Simulation summary

Compound  Symmetry  System  Theory  Substitution energy [eV]
Hf5Ti2C7  P-1, #2  Ta-for-Hf substitution (TaHf) (site 3 of 3), 1 in 10  PET-OMAD-S (machine-learned potential)  0.06
ScHCl  R-3m, #166  Lu-for-Sc substitution (LuSc), 1 in 8  r2SCAN+D3(BJ)  0.03